Calculated properties

With r²SCAN, we obtain for KNaTiF6 in P312 (+2% biaxial strain in the (10-10) plane) a ΔE vs. the undeformed cell of 1.401 meV per atom and a mean in-plane stress σ$_{∥}$ (positive = tensile) of 0.675 GPa.
Calculations on SrMgAg in P4/nmm with HISS yield a cell volume per atom of 30 Å³/atom.
With r²SCAN, we obtain for SiSn in P-6m2 (at 3 GPa) (remark: without LO-TO splitting) an ω$_{max}$(Γ) of 465 1/cm.
With AM05, we obtain for Ni$_{2}$ZrGe$_{2}$ in I4/mmm a frequency of the lowest Γ-point optical mode (negative values denote imaginary frequencies) of 112.2 1/cm.
With r²SCAN, we obtain for TaAu in P4/mmm (lattice fixed to that of TaPt) a frequency of the lowest Γ-point optical mode (negative values denote imaginary frequencies) of 122.9 1/cm.
With PBEsol, we obtain for ScTa$_{2}$Fe$_{3}$ in P4/mmm an electronic density of states near the Fermi level (within about 0.4 eV) of 0.735 states/eV per atom, a spin polarisation near the Fermi level of 41.28 %, a highest Γ-point phonon frequency of the simulation cell of 293.8 1/cm and a largest local spin magnetic moment μ$_{spin}$ of 0.829 μB.
With PBEsol, we obtain for V$_{8}$Rh in I4/mmm (under uniaxial strain of +2.4% in the [001] direction) a cell volume per atom of 13 Å³/atom.
With PBEsol, we obtain for AuHg$_{2}$AlS$_{4}$ in I-42m (lattice fixed to that of AgHg$_{2}$AlS$_{4}$) (remark: without LO-TO splitting) an ω$_{max}$(Γ) of 405 1/cm.